Computed values

formula	case	theory	remark	binding energy (positive if bound) relative to interstitial H 4.1 Å into the amorphous SiO2 (Fermi level at the VBM of 4H-SiC) [eV]	binding energy (positive if bound) relative to interstitial H 4.1 Å into the amorphous SiO2 (Fermi level at mid-gap of 4H-SiC) [eV]
an O vacancy with added H near the interface of SiO2 on the polar faces of 4H-SiC	3.1 Å into the amorphous SiO2 from interface 1, the Si face, (0001), of 4H-SiC against SiO2	hybrid DFT (HSE06)	one site in one model; not checked against measurements	0.26	1.52